First-principles data

Q: What does r2SCAN give for interstitial carbon (Cᵢ) in TiAlN₂ (space group I4₁/amd, #141) (metastable kick-out configuration, C on an N site with that N pushed out, coordinated by 3 Al and 3 Ti, N relaxed off-lattice, 0.04 Å from nearest ideal N site)?
A: The shortest C-Al interatomic distance is 2.04 angstrom and the shortest C-Ti interatomic distance is 2.05 angstrom.